Computed values

Within r²SCAN+rVV10, Ga₄Bi₃As (R3m) is found to have a free-carrier plasma frequency of 0.87 eV, a r.m.s. Fermi speed of 3.63 ×10⁵ m/s, a ρλ of 259 ×10⁻¹⁶ Ω m², a minimum plasma frequency of 0.41 eV, a largest principal plasma frequency of 1.02 eV and a resistivity–mean free path product along the best axis of 191 ×10⁻¹⁶ Ω m².
Within r2SCAN, Ca5Rh2Sn (I4/mcm) is found to have a free-carrier plasma frequency of 1.51 eV, a r.m.s. Fermi speed of 2.49 ×10⁵ m/s, a ρλ of 61.4 ×10⁻¹⁶ Ω m², a minimum plasma frequency of 0.96 eV, a largest principal plasma frequency of 1.72 eV and a resistivity–mean free path product along the best axis of 47.0 ×10⁻¹⁶ Ω m².
Within r2SCAN, Ti4AuGeN2 (P-6m2) is found to have a free-carrier plasma frequency of 3.52 eV, a r.m.s. Fermi speed of 3.88 ×10⁵ m/s, a ρλ of 16.8 ×10⁻¹⁶ Ω m², a minimum plasma frequency of 1.93 eV, a largest principal plasma frequency of 4.08 eV and a resistivity–mean free path product along the best axis of 12.6 ×10⁻¹⁶ Ω m².
Within r2SCAN, Ni₂Pd (I4/mmm) is found to have a free-carrier plasma frequency of 6.66 eV, a r.m.s. Fermi speed of 4.61 ×10⁵ m/s, a ρλ of 6.54 ×10⁻¹⁶ Ω m², a minimum plasma frequency of 6.16 eV, a largest principal plasma frequency of 6.90 eV and a resistivity–mean free path product along the best axis of 5.87 ×10⁻¹⁶ Ω m².
Sc₈Ge₃PS₄ (R-3m) was studied in r2SCAN, where its free-carrier plasma frequency equals 3.07 eV, its r.m.s. Fermi speed equals 5.85 ×10⁵ m/s, its ρλ equals 31.4 ×10⁻¹⁶ Ω m², its minimum plasma frequency equals 3.04 eV, its largest principal plasma frequency equals 3.08 eV and its resistivity–mean free path product along the best axis equals 30.6 ×10⁻¹⁶ Ω m².
Ba₄LaZr₃O₁₂ (Im-3m) was studied in r2SCAN, where its free-carrier plasma frequency equals 2.03 eV, its r.m.s. Fermi speed equals 3.66 ×10⁵ m/s, its ρλ equals 47.2 ×10⁻¹⁶ Ω m² and its transport spin polarization Pt equals -100 %.
Y₂NiSi₃ (Fmmm) was studied in r2SCAN, where its free-carrier plasma frequency equals 3.39 eV, its r.m.s. Fermi speed equals 4.37 ×10⁵ m/s, its ρλ equals 19.4 ×10⁻¹⁶ Ω m², its minimum plasma frequency equals 3.20 eV, its largest principal plasma frequency equals 3.65 eV and its resistivity–mean free path product along the best axis equals 16.6 ×10⁻¹⁶ Ω m².
Sc₄GeCBi (Cmcm) was studied in r2SCAN, where its free-carrier plasma frequency equals 2.18 eV, its r.m.s. Fermi speed equals 2.29 ×10⁵ m/s, its ρλ equals 25.7 ×10⁻¹⁶ Ω m², its minimum plasma frequency equals 2.08 eV, its largest principal plasma frequency equals 2.25 eV and its resistivity–mean free path product along the best axis equals 24.1 ×10⁻¹⁶ Ω m².
Rh₃AuAl₄ (P4/mmm) was studied in r2SCAN, where its free-carrier plasma frequency equals 5.04 eV, its r.m.s. Fermi speed equals 7.54 ×10⁵ m/s, its ρλ equals 15.9 ×10⁻¹⁶ Ω m², its minimum plasma frequency equals 4.91 eV, its largest principal plasma frequency equals 5.29 eV and its resistivity–mean free path product along the best axis equals 14.6 ×10⁻¹⁶ Ω m².
La5Rh2Ga (I4/mcm) was studied in r2SCAN, where its free-carrier plasma frequency equals 2.36 eV, its r.m.s. Fermi speed equals 2.53 ×10⁵ m/s, its ρλ equals 24.9 ×10⁻¹⁶ Ω m², its minimum plasma frequency equals 2.11 eV, its largest principal plasma frequency equals 2.48 eV and its resistivity–mean free path product along the best axis equals 23.1 ×10⁻¹⁶ Ω m².
FeRhIr₂ (I4/mmm) was studied in r2SCAN, where its free-carrier plasma frequency equals 5.70 eV, its r.m.s. Fermi speed equals 4.88 ×10⁵ m/s, its ρλ equals 8.09 ×10⁻¹⁶ Ω m², its minimum plasma frequency equals 5.13 eV, its largest principal plasma frequency equals 5.96 eV and its resistivity–mean free path product along the best axis equals 7.91 ×10⁻¹⁶ Ω m².
Within r2SCAN, Au3Zn2In2 (C2/m) is found to have a free-carrier plasma frequency of 7.32 eV, a r.m.s. Fermi speed of 11.6 ×10⁵ m/s, a ρλ of 11.1 ×10⁻¹⁶ Ω m², a minimum plasma frequency of 6.50 eV, a largest principal plasma frequency of 7.83 eV and a resistivity–mean free path product along the best axis of 10.2 ×10⁻¹⁶ Ω m².
Within r2SCAN, Sc₄Pt₉Al₂₄ (P-1) is found to have a free-carrier plasma frequency of 3.22 eV, a r.m.s. Fermi speed of 5.75 ×10⁵ m/s, a ρλ of 29.1 ×10⁻¹⁶ Ω m², a minimum plasma frequency of 2.11 eV, a largest principal plasma frequency of 3.71 eV and a resistivity–mean free path product along the best axis of 22.9 ×10⁻¹⁶ Ω m².
BaCoP (P4/nmm) was studied in r²SCAN+rVV10, where its free-carrier plasma frequency equals 2.72 eV, its r.m.s. Fermi speed equals 3.89 ×10⁵ m/s, its ρλ equals 26.9 ×10⁻¹⁶ Ω m², its minimum plasma frequency equals 1.68 eV, its largest principal plasma frequency equals 3.11 eV and its resistivity–mean free path product along the best axis equals 21.3 ×10⁻¹⁶ Ω m².
PrRh₃B₂ (P6/mmm) was studied in r2SCAN, where its free-carrier plasma frequency equals 4.83 eV, its r.m.s. Fermi speed equals 4.75 ×10⁵ m/s, its ρλ equals 11.1 ×10⁻¹⁶ Ω m², its minimum plasma frequency equals 3.25 eV, its largest principal plasma frequency equals 7.00 eV and its resistivity–mean free path product along the best axis equals 5.50 ×10⁻¹⁶ Ω m².
Na₃Pb₂NpSe₆ (C2/m) was studied in r²SCAN+rVV10, where its free-carrier plasma frequency equals 1.82 eV, its r.m.s. Fermi speed equals 3.20 ×10⁵ m/s, its ρλ equals 53.5 ×10⁻¹⁶ Ω m², its minimum plasma frequency equals 0.69 eV, its largest principal plasma frequency equals 2.20 eV and its resistivity–mean free path product along the best axis equals 37.5 ×10⁻¹⁶ Ω m².